unsaturated bond on a C atom bonded to three Si atoms, close to the interface of SiO2 on the polar faces of 4H-SiC, model 3, 0.8 Å into the 4H-SiC from interface 2, the C face, (000-1), of 4H-SiC against SiO2, total charge 0, reaction: C• + H2 → C-H + H | HISS + transition-state theory with a kT/h prefactor (remark: one path at one site in one model; the same calculation in HSE06 missed its lab check) | log10 of the zero-point-corrected forward rate per second (at 125 °C): 10.6 | log10 of the zero-point-corrected forward rate per second (at 400 °C): 11.8 | log10 of the zero-point-corrected reverse rate per second (at 125 °C): 9.2 | log10 of the zero-point-corrected reverse rate per second (at 400 °C): 10.9
O vacancy near the interface of SiO2 on Si0.5Ge0.5(001) strained to Si, 5.7 Å into the amorphous SiO2 from interface 1, total charge 0, reaction: Si-Si + HF → Si-F + H-Si | HSE06 + transition-state theory with a kT/h prefactor (remark: one path at one site in one model; the reactants have a lower arrangement; not checked against measurements) | log10 of the zero-point-corrected forward rate per second (at 125 °C): -1.7 | log10 of the zero-point-corrected forward rate per second (at 400 °C): 4.5
•Si≡(Ge,O,Si) dangling bond near the interface of the HfO2/SiO2/Si0.5Ge0.5(001) stack with the Si0.5Ge0.5 strained to Si, 0.4 Å into the Si0.5Ge0.5 from interface 4, the lower (001) face of Si0.5Ge0.5 against SiO2, total charge 0, reaction: Si• + H2O → Si-OH + H | LC-ωPBE + transition-state theory with a kT/h prefactor (remark: one path at one site in one model; the molecule starts bonded to another atom; the released atom ends up bonded, not free; not checked against measurements) | log10 of the zero-point-corrected forward rate per second (at 125 °C): -4.6 | log10 of the zero-point-corrected forward rate per second (at 400 °C): 2.8
a regular Si-O bond near the interface of amorphous Y2O3 on amorphous SiO2, 0.7 Å into the amorphous SiO2 from interface 1, total charge 0, reaction: among the atoms of Si-O + a free H atom, a step that breaks Y-O, Y-O and Si-O and forms Y-O, Y-O, Y-O and O-H | HSE06 + transition-state theory with a kT/h prefactor (remark: one path at one site in one model; a more direct path may be much lower; an end point may not be fully relaxed; may include a change elsewhere in the stack; not checked against measurements) | log10 of the zero-point-corrected forward rate per second (at 125 °C): -0.5 | log10 of the zero-point-corrected forward rate per second (at 400 °C): 5.2 | log10 of the zero-point-corrected reverse rate per second (at 125 °C): -5.9 | log10 of the zero-point-corrected reverse rate per second (at 400 °C): 2.0
an As dangling bond (backed by one Al, one Ga and one In) near the interface of Al2O3 on As-terminated In0.5Ga0.5As(001), 1.1 Å into the In0.5Ga0.5As from interface 1, the upper As-terminated (001) face of In0.5Ga0.5As against Al2O3, total charge 0, reaction: among the atoms of As• + NH3, a step that breaks As-As and N-H and forms As-H and As-N | r²SCAN+rVV10 + transition-state theory with a kT/h prefactor (remark: one path at one site in one model; a more direct path may be much lower; not checked against measurements) | log10 of the zero-point-corrected forward rate per second (at 125 °C): 0.7 | log10 of the zero-point-corrected forward rate per second (at 400 °C): 5.9 | log10 of the zero-point-corrected reverse rate per second (at 125 °C): 8.2 | log10 of the zero-point-corrected reverse rate per second (at 400 °C): 10.4
silicon dangling bond backed by two Si and one Ge near the interface of HfO2/SiO2 on Si0.75Ge0.25(001) biaxially strained to Si, 0.4 Å into the Si0.75Ge0.25 from interface 1, the upper (001) face of Si0.75Ge0.25 against SiO2, total charge -1, reaction: Si-H + H in a bond of the channel → bare Si + H2 | HSE06 + transition-state theory with a kT/h prefactor (remark: one path at one site in one model; the bonds that change differ from those named; this method missed its lab check) | log10 of the zero-point-corrected forward rate per second (at 125 °C): 0.9 | log10 of the zero-point-corrected forward rate per second (at 400 °C): 6.0 | log10 of the zero-point-corrected reverse rate per second (at 125 °C): -2.8 | log10 of the zero-point-corrected reverse rate per second (at 400 °C): 3.9
V_O near the interfaces of a HfO2/SiO2 bilayer on Si(110), 2.0 Å into the amorphous SiO2 from interface 3, the second interface of SiO2 with HfO2, total charge +1, reaction: H in the O vacancy → the vacancy + H on a nearby anion | HSE06 + transition-state theory with a kT/h prefactor (remark: one path at one site in one model; not checked against measurements) | log10 of the zero-point-corrected forward rate per second (at 125 °C): -20.7 | log10 of the zero-point-corrected forward rate per second (at 400 °C): -6.7
an O vacancy near the interface of SiO2 on the polar faces of Al0.25Ga0.75N, 1.1 Å into the amorphous SiO2 from interface 2, the N face, (000-1), of Al0.25Ga0.75N against SiO2, total charge 0, reaction: Si-Si + a free H atom → Si• + H-Si, or a bridge of H | HSE06 + transition-state theory with a kT/h prefactor (remark: one path at one site in one model; not checked against measurements) | log10 of the zero-point-corrected forward rate per second (at 125 °C): 3.8 | log10 of the zero-point-corrected forward rate per second (at 400 °C): 7.7 | log10 of the zero-point-corrected reverse rate per second (at 125 °C): -7.3 | log10 of the zero-point-corrected reverse rate per second (at 400 °C): 1.2
an In dangling bond (backed by two As and two O) near the interface of Al2O3 on In-terminated InAs(001), 1.0 Å into the InAs from interface 1, the upper cation-terminated (001) face of InAs against Al2O3, total charge +1, reaction: In-H + H in a bond of the channel → bare In + H2 | HSE06 + transition-state theory with a kT/h prefactor (remark: one path at one site in one model; the bonds that change differ from those named; not checked against measurements) | log10 of the zero-point-corrected forward rate per second (at 125 °C): 5.7 | log10 of the zero-point-corrected forward rate per second (at 400 °C): 8.9 | log10 of the zero-point-corrected reverse rate per second (at 125 °C): -6.2 | log10 of the zero-point-corrected reverse rate per second (at 400 °C): 1.8
a regular Si-N bond near the interface of nitrided SiO2 on Si(001), 0.0 Å into the amorphous SiO2 from interface 2, total charge 0, reaction: Si-N + H2 → Si-H + H-N | HSE06 + transition-state theory with a kT/h prefactor (remark: one path at one site in one model; not checked against measurements) | log10 of the zero-point-corrected forward rate per second (at 125 °C): -8.2 | log10 of the zero-point-corrected forward rate per second (at 400 °C): 0.7 | log10 of the zero-point-corrected reverse rate per second (at 125 °C): -0.9 | log10 of the zero-point-corrected reverse rate per second (at 400 °C): 5.0
Si dangling-bond defect of the N_2O≡Si type near the interface of Si4O5N2 on Si(001), 1.9 Å into the amorphous Si4O5N2 from interface 1, total charge 0, reaction: Si-Cl + H2O → Si-OH + HCl | RPBE + transition-state theory with a kT/h prefactor (remark: one path at one site in one model; more than one step, with one saddle converged; not checked against measurements) | log10 of the zero-point-corrected forward rate per second (at 125 °C): -9.7 | log10 of the zero-point-corrected forward rate per second (at 400 °C): -0.2 | log10 of the zero-point-corrected reverse rate per second (at 125 °C): -13.3 | log10 of the zero-point-corrected reverse rate per second (at 400 °C): -2.4
S vacancy near the interface of amorphous Al2O3 on monolayer MoS2, 1.5 Å into the monolayer MoS2 from interface 2, total charge +1, reaction: H in the S vacancy → the vacancy + H on a nearby anion | HSE06+D3(BJ) + transition-state theory with a kT/h prefactor (remark: one path at one site in one model; not checked against measurements) | log10 of the zero-point-corrected forward rate per second (at 125 °C): -8.0 | log10 of the zero-point-corrected forward rate per second (at 400 °C): 0.8 | log10 of the zero-point-corrected reverse rate per second (at 125 °C): -23.5 | log10 of the zero-point-corrected reverse rate per second (at 400 °C): -8.4
unsaturated three-coordinated C with three C back-bonds close to the interface of SiO2 on diamond(111), 0.7 Å into the diamond from interface 1, total charge 0, reaction: C• + H2 → C-H + H | LC-ωPBE + transition-state theory with a kT/h prefactor (remark: one path at one site in one model; not checked against measurements) | log10 of the zero-point-corrected forward rate per second (at 125 °C): 5.7 | log10 of the zero-point-corrected forward rate per second (at 400 °C): 8.9 | log10 of the zero-point-corrected reverse rate per second (at 125 °C): 4.6 | log10 of the zero-point-corrected reverse rate per second (at 400 °C): 8.2
intact Al–O bond near the interface between Al2O3 and 4H-SiC(0001), 1.3 Å into the amorphous Al2O3 from interface 1, the Si face, (0001), of 4H-SiC against Al2O3, total charge 0, reaction: among the atoms of Al-O + HF, a step that breaks O-H and forms O-H | r²SCAN + transition-state theory with a kT/h prefactor (remark: one path at one site in one model; a more direct path may be much lower; not checked against measurements) | log10 of the zero-point-corrected forward rate per second (at 125 °C): 0.1 | log10 of the zero-point-corrected forward rate per second (at 400 °C): 5.6 | log10 of the zero-point-corrected reverse rate per second (at 125 °C): 5.0 | log10 of the zero-point-corrected reverse rate per second (at 400 °C): 8.5
an O vacancy near the interface of Al2SiO5 on GaN(0001), 3.0 Å into the amorphous Al2SiO5 from interface 1, the Ga face, (0001), of GaN against Al2SiO5, total charge 0, reaction: the O vacancy + H2 → 2 H on its cations | RPBE + transition-state theory with a kT/h prefactor (remark: one path at one site in one model; may include a change elsewhere in the stack; not checked against measurements) | log10 of the zero-point-corrected forward rate per second (at 125 °C): 1.3 | log10 of the zero-point-corrected forward rate per second (at 400 °C): 6.3 | log10 of the zero-point-corrected reverse rate per second (at 125 °C): -2.8 | log10 of the zero-point-corrected reverse rate per second (at 400 °C): 3.9
a Si dangling bond (backed by three Si) near the interface of Al2O3 on Si(001), 0.9 Å into the Si from interface 1, the upper (001) face of Si against Al2O3, total charge -1, reaction: Si-H + H in a bond of the channel → bare Si + H2 | HISS + transition-state theory with a kT/h prefactor (remark: one path at one site in one model; the bonds that change differ from those named; the same calculation in HSE06 missed its lab check) | log10 of the zero-point-corrected forward rate per second (at 125 °C): -15.0 | log10 of the zero-point-corrected forward rate per second (at 400 °C): -3.4
regular Al-Sn bond near the interface of an amorphous Al2O3 film on SnO(001), 0.7 Å into the SnO from interface 1, total charge +1, reaction: Al-H-Sn → Al-Sn + H on a nearby anion | HISS + transition-state theory with a kT/h prefactor (remark: one path at one site in one model; not checked against measurements) | log10 of the zero-point-corrected forward rate per second (at 125 °C): 5.7 | log10 of the zero-point-corrected forward rate per second (at 400 °C): 8.9 | log10 of the zero-point-corrected reverse rate per second (at 125 °C): -7.7 | log10 of the zero-point-corrected reverse rate per second (at 400 °C): 0.9
Ge_2O≡Ge dangling bond near the Ge(001)/GeO2 interface, 0.9 Å into the Ge from interface 1, total charge 0, reaction: Ge-H + NH3 → Ge-NH2 + H2 | HISS + transition-state theory with a kT/h prefactor (remark: one path at one site in one model; the bonds that change differ from those named; an end point may not be fully relaxed; may include a change elsewhere in the stack; more than one step, with one saddle converged; the path dips below its start; not checked against measurements) | log10 of the zero-point-corrected forward rate per second (at 125 °C): -5.5 | log10 of the zero-point-corrected forward rate per second (at 400 °C): 2.2
Ge dangling bond bonded to two Si atoms and one Ge atom near the interface between SiO2 and fully relaxed Si0.25Ge0.75(001), 0.9 Å into the Si0.25Ge0.75 from interface 1, total charge 0, reaction: Ge-H + HF → Ge-F + H2 | r²SCAN + transition-state theory with a kT/h prefactor (remark: one path at one site in one model; an end point may not be fully relaxed; not checked against measurements) | log10 of the zero-point-corrected forward rate per second (at 125 °C): -7.4 | log10 of the zero-point-corrected forward rate per second (at 400 °C): 1.2 | log10 of the zero-point-corrected reverse rate per second (at 125 °C): 2.1 | log10 of the zero-point-corrected reverse rate per second (at 400 °C): 6.7
O vacancy near the amorphous La2O3/amorphous SiO2 interface, 5.9 Å into the amorphous SiO2 from interface 1, total charge 0, reaction: Si-Si + H2 → Si-H + H-Si | RPBE + transition-state theory with a kT/h prefactor (remark: one path at one site in one model; not checked against measurements) | log10 of the zero-point-corrected forward rate per second (at 125 °C): -13.9 | log10 of the zero-point-corrected forward rate per second (at 400 °C): -2.7 | log10 of the zero-point-corrected reverse rate per second (at 125 °C): -17.4 | log10 of the zero-point-corrected reverse rate per second (at 400 °C): -4.8
silicon dangling bond back-bonded to three silicon atoms near the interface of HfO2 with Si(001), 0.7 Å into the Si from interface 2, the lower (001) face of Si against HfO2, total charge 0, reaction: among the atoms of Si-H + HCl, a step that breaks Si-H, O-H and Hf-Cl and forms Si-Cl, Hf-Cl, Hf-H and H-H | HISS + transition-state theory with a kT/h prefactor (remark: one path at one site in one model; a more direct path may be much lower; not checked against measurements) | log10 of the zero-point-corrected forward rate per second (at 125 °C): -7.0 | log10 of the zero-point-corrected forward rate per second (at 400 °C): 1.4 | log10 of the zero-point-corrected reverse rate per second (at 125 °C): -9.1 | log10 of the zero-point-corrected reverse rate per second (at 400 °C): 0.1
regular Si-N bond near the interface of Si3N4 on Si(001), 0.5 Å into the Si from interface 1, total charge 0, reaction: among the atoms of Si-N + HF, a step that breaks F-H and forms Si-F and N-H | RPBE + transition-state theory with a kT/h prefactor (remark: one path at one site in one model; a more direct path may be much lower; not checked against measurements) | log10 of the zero-point-corrected forward rate per second (at 125 °C): 6.4 | log10 of the zero-point-corrected forward rate per second (at 400 °C): 9.3 | log10 of the zero-point-corrected reverse rate per second (at 125 °C): 6.7 | log10 of the zero-point-corrected reverse rate per second (at 400 °C): 9.5
ordinary Si-O bond near the o-phase Hf0.5Zr0.5O2(100)/a-SiO2 interface, 0.6 Å into the amorphous SiO2 from interface 1, total charge 0, reaction: among the atoms of Si-O + NH3, a step that breaks Hf-O, Hf-O and N-H and forms Hf-O and O-H | RPBE + transition-state theory with a kT/h prefactor (remark: one path at one site in one model; a more direct path may be much lower; not checked against measurements) | log10 of the zero-point-corrected forward rate per second (at 125 °C): -21.5 | log10 of the zero-point-corrected forward rate per second (at 400 °C): -7.2 | log10 of the zero-point-corrected reverse rate per second (at 125 °C): 10.1 | log10 of the zero-point-corrected reverse rate per second (at 400 °C): 11.5
nitrogen vacancy (V_N) in the vicinity of the Al2O3/GaN(0001) interface, 6.1 Å into the GaN from interface 2, the N face, (000-1), of GaN against Al2O3, total charge +2, reaction: H in the N vacancy → the vacancy + H on a nearby anion | HISS + transition-state theory with a kT/h prefactor (remark: one path at one site in one model; not checked against measurements) | log10 of the zero-point-corrected forward rate per second (at 125 °C): -20.8 | log10 of the zero-point-corrected forward rate per second (at 400 °C): -6.8